Computed values

Q: What does PBEsol give for KNa4CuO2Se (P4/mmm, No. 123)?
A: The volume is 21 Å3/atom.

Task: estimate the PBEsol result for BaSr2Ti3O9 (P4/mmm, No. 123) (remark: without LO-TO splitting).
Answer: ω_max(Γ) 766 cm^-1